First-principles data

Task: estimate the PET-OMAD-S (machine-learned potential) result for the (110) TiAgCuAl surface [No. 99] (d_slab = 6.0 Å).
Answer: surface energy σ 1.65 J m-2

Task: estimate the DFT-LDA result for the (100) Zr2PtSi2 surface [No. 71] (d_slab = 7.6 Å) (remark: doubtful: it includes the strain energy of another functional's geometry).
Answer: surface energy σ 2.52 J m-2

Q: What does r2SCAN meta-GGA give for the (11-20) Ba2SnTe3 surface [No. 164] (d_slab = 4.8 Å)?
A: The surface energy σ is 0.32 J m-2.

Task: estimate the HSE06 hybrid DFT result for the (100) Fe2PtNi surface [No. 119] (d_slab = 3.7 Å) (remark: doubtful: it includes the strain energy of another functional's geometry).
Answer: surface energy σ 1.99 J m-2

Task: estimate the HISS result for the (010) Au4Cu2Zn3 surface [No. 12] (d_slab = 7.6 Å) (remark: doubtful: it includes the strain energy of another functional's geometry).
Answer: surface energy σ 1.22 J m-2

Task: estimate the PET-OMat-S (machine-learned potential) result for the (101) Ni4AgAl5 surface [No. 123] (d_slab = 11.3 Å).
Answer: surface energy σ 1.85 J m-2

Q: What does r²SCAN+D3(BJ)-ATM give for the (100) MgHg4STe4 surface [No. 119] (d_slab = 9.1 Å)?
A: The surface energy σ is 0.27 J m-2.

Task: estimate the HSE06 hybrid DFT result for the (11-20) Ta3W3Mo surface [No. 160] (d_slab = 4.5 Å) (remark: doubtful: it includes the strain energy of another functional's geometry).
Answer: surface energy σ 3.14 J m-2

Q: What does DFT (PBEsol) give for the (010) Hf2NbVN4 surface [No. 8] (d_slab = 4.7 Å)?
A: The surface energy σ is 2.82 J m-2.

Q: What does PET-OMat-S (machine-learned potential) give for the (100) Sr2CuGe2O7 surface [No. 113] (d_slab = 4.1 Å)?
A: The surface energy σ is 0.76 J m-2.

Q: What does r²SCAN+SOC give for the (010) YHf5N6 surface [No. 12] (d_slab = 4.8 Å) (remark: doubtful: it includes the strain energy of another functional's geometry)?
A: The surface energy σ is 3.36 J m-2.

Q: What does r2SCAN meta-GGA give for the (010) VCr surface [No. 65] (d_slab = 6.2 Å)?
A: The surface energy σ is 3.07 J m-2.

Q: What does r2SCAN meta-GGA give for the (100) AgCu2Al surface [No. 59] (d_slab = 6.4 Å)?
A: The surface energy σ is 1.30 J m-2.

Q: What does rev-vdW-DF2 give for the (100) TiV2N surface [No. 129] (d_slab = 9.0 Å) (remark: doubtful: it includes the strain energy of another functional's geometry)?
A: The surface energy σ is 2.94 J m-2.

Task: estimate the DFT (PBEsol) result for the (110) Pd3CuGa2 surface [No. 123] (d_slab = 8.8 Å).
Answer: surface energy σ 1.13 J m-2

Q: What does DFT (PBEsol) give for the (010) NiCu5Al4 surface [No. 8] (d_slab = 6.1 Å)?
A: The surface energy σ is 1.60 J m-2.

Task: estimate the DFT (PBEsol) result for the (110) NaRaIrH6 surface [No. 216] (d_slab = 11.2 Å).
Answer: surface energy σ 0.36 J m-2

Q: What does HSE06 hybrid DFT give for the (101) surface of Zr8Au [I4/mmm] (11.6 Å film) (remark: doubtful: it includes the strain energy of another functional's geometry)?
A: The surface energy σ is 1.72 J m-2.

Q: What does BLYP give for the (110) Sc2NbZn surface [No. 123] (d_slab = 4.3 Å) (remark: doubtful: it includes the strain energy of another functional's geometry)?
A: The surface energy σ is 1.01 J m-2.

Q: What does HSE06 hybrid DFT give for the (101) D1a MoNi4 surface (d_slab = 8.9 Å) (remark: doubtful: it includes the strain energy of another functional's geometry)?
A: The surface energy σ is 2.85 J m-2.

Task: estimate the r2SCAN meta-GGA result for the (10-10) In2GaN3 surface [No. 164] (d_slab = 5.5 Å).
Answer: surface energy σ 2.07 J m-2

Q: What does r²SCAN+rVV10 give for the (11-20) TiCuAl surface [No. 187] (d_slab = 4.2 Å)?
A: The surface energy σ is 2.08 J m-2.

Task: estimate the r2SCAN meta-GGA result for the (101) Ta5W4Al surface [No. 123] (d_slab = 9.6 Å).
Answer: surface energy σ 3.41 J m-2

Q: What does HSE06 hybrid DFT give for the (001) Ti4NbCN4 surface [No. 139] (d_slab = 10.6 Å) (remark: doubtful: it includes the strain energy of another functional's geometry)?
A: The surface energy σ is 1.56 J m-2.

Q: What does MACE-MPA-0 (machine-learned potential) give for the (11-20) Ag2Cu5 surface [No. 166] (d_slab = 6.7 Å)?
A: The surface energy σ is 1.04 J m-2.

Task: estimate the MACE-MPA-0 (machine-learned potential) result for the (10-10) ScNi3Ga2 surface [No. 194] (d_slab = 7.0 Å).
Answer: surface energy σ 1.63 J m-2

Task: estimate the rev-vdW-DF2 result for the (10-10) Pd7Cu4Ga surface [No. 164] (d_slab = 7.3 Å) (remark: doubtful: it includes the strain energy of another functional's geometry).
Answer: surface energy σ 1.76 J m-2

Task: estimate the DFT-LDA result for the (100) La4Sn2O surface [No. 139] (d_slab = 7.2 Å) (remark: doubtful: it includes the strain energy of another functional's geometry).
Answer: surface energy σ 1.05 J m-2

Task: estimate the DFT (PBEsol) result for the (110) Co3Ni2Al5 surface [No. 123] (d_slab = 8.0 Å).
Answer: surface energy σ 2.19 J m-2

Q: What does SOGGA give for the (001) SrMg2Rh surface [No. 63] (d_slab = 16.0 Å)?
A: The surface energy σ is 0.87 J m-2.

Q: What does MACE-MPA-0 (machine-learned potential) give for the (010) CdSnO3 surface [No. 11] (d_slab = 9.8 Å)?
A: The surface energy σ is 0.97 J m-2.

Task: estimate the MACE-MPA-0 (machine-learned potential) result for the (001) RhBi2 surface [No. 14] (d_slab = 9.3 Å) (remark: doubtful).
Answer: surface energy σ 0.57 J m-2